Simulation summary

When the (321) surface of Ti3Os4Ge in Im-3m is calculated with DFT (PBEsol), the surface energy per unit area is 3.09 J m⁻².